First-principles data

r²SCAN+rVV10 predicts that Pb adatom on free-standing 1L 1H-MoSe2 with a V_Mo + 3V_Se defect complex of adjacent sites, cut from the upper face (at the energy maximum along the penetration reaction coordinate) has a ΔE_def(sheet) of 2.23 eV.
r²SCAN+rVV10 predicts that one Si atom on free-standing graphene with a six-atom hole (one ring) whose 6 rim atoms each carry one F (at the transition state for passing through) has an energy cost of deforming the sheet of 3.08 eV and a M_tot (spin) of 0.00 μB.
r²SCAN+rVV10 predicts that one V atom on a free-standing trigonal-prismatic (1H) WSe2 monolayer missing two adjacent Se atoms from its upper face (at the energy maximum along the penetration reaction coordinate) has a ΔE_def(sheet) of 3.68 eV.
r²SCAN+rVV10 predicts that free-standing monolayer h-BN with a four-atom hole (one N and its three neighbours) whose 6 rim atoms each carry one H, plus one adsorbed Ir atom (at the energy maximum along the penetration reaction coordinate) has a ΔE_def(sheet) of 1.85 eV.